Computed values

V₅CN₄ (R-3m), (11-20) in-plane biaxial strain of -1% by DFT (r2SCAN) → lattice constant c 35.25 Å, density 6.250 g/cm³, mean distance to the nearest neighbour 2.022 Å, shortest distance from N to its first shell of neighbours 2.023 Å, longest distance from N to its first shell of neighbours 2.109 Å, strain normal to the (11-20) plane 0.739 %
WC-type tungsten mononitride by DFT (PBEsol) (remark: without LO-TO splitting) → top optical phonon 483 cm⁻¹
ordered Sn₁.₅Ge₀.₅C (P3m1), at 12 GPa by DFT (r2SCAN) → density of states within about 0.4 eV of the Fermi level 0.157 states/eV per atom
TiMoS₄ (P-6m2), at 0.5 GPa by rev-vdW-DF2 → density of states at the Fermi level 0.223 states/eV per atom
ordered Sn₀.₈Ge₀.₂Se₀.₂Te₀.₈ (R3m), at 1.5 GPa by DFT (PBE) → change in volume -4.197 %
TiNiSi4 (P2/c), at 10 GPa by DFT (PBEsol) → lattice constant a 5.557 Å, lattice constant b 4.446 Å, lattice constant c 5.931 Å, density 4.973 g/cm³, mean distance to the nearest neighbour 2.417 Å, shortest distance from Ti to its first shell of neighbours 2.526 Å
titanium(II) selenide (P6₃/mmc) by DFT (PBEsol) → density of states within about 0.2 eV of the Fermi level 0.582 states/eV per atom
lutetium orthoaluminate (P6₃/mmc), (10-10) in-plane biaxial strain of -0.5% by PET-OMAD-S (machine-learned potential) → volume 11.2 Å³ per atom
Be₂YN₂Cl (P-6m2) by SevenNet-l3i5+D3(BJ) (machine-learned potential) → bulk modulus 140 GPa
CsRbAgInI₆ (F-43m) by DFT (PBEsol) → density 4.997 g/cm³, mean distance to the nearest neighbour 3.165 Å, lattice constant a 11.69 Å, mean distance from the I site to its 2 nearest neighbours 2.923 Å
La₈Fe₄O₁₇ (C2) by PBE+U → energy of formation -3.13 eV per atom
In2GaP3 (Imm2) by PBE+SOC → mean electron mass 0.08 electron masses
NaSb₃O₉ (P6/mmm), (0001) in-plane biaxial strain of -2% by DFT (PBE) → strain normal to the (0001) plane 0.285 %
GeSiCSn (Pmm2), at 5 GPa by DFT (PBEsol) → volume 17.0 Å³ per atom
ordered PdGe₀.₅Si₀.₅ (P2₁/m), uniaxial strain ∥ [010]: +1.5% by DFT (PBE) → longest distance from Pd to its first shell of neighbours 3.116 Å
GeSi₅ (Imm2) by DFT (PBE) → calculated band gap 0.61 eV
Ta₂MoHg (Fm-3m) by DFT (PBE) (remark: without LO-TO splitting) → top optical phonon 182 cm⁻¹
ordered Ta₀.₅Nb₀.₅C (P-6m2) by DFT (PBE) → volume 13.2 Å³ per atom
ordered GaTe₀.₅Se₀.₅ (R3m) by revPBE+D3(BJ) → volume 26.5 Å³ per atom
Y₂LuScO₆ (P3m1), (0001) in-plane biaxial strain of +1.5% by SevenNet-0 (machine-learned potential) → volume 13.1 Å³ per atom
KAg₂Cl₃ (Immm), keeping the KNa₂Cl₃ lattice by DFT (PBEsol) → calculated smallest direct gap 1.560 eV
AlCl3 (C2/m), +2% biaxial strain in the (001) plane, other dimensions held by PBEsol+D3 → calculated band gap 4.98 eV
6H-carborundum (P6₃mc), (0001) in-plane biaxial strain of +2% by HSE06@PBE → calculated smallest direct gap 4.143 eV [measured: unstrained SiC (cubic, F-43m): smallest direct gap 6.0 eV (300 K)]
Li₂NbBiO₆ (R-3) by DFT (PBE) → calculated band gap 1.21 eV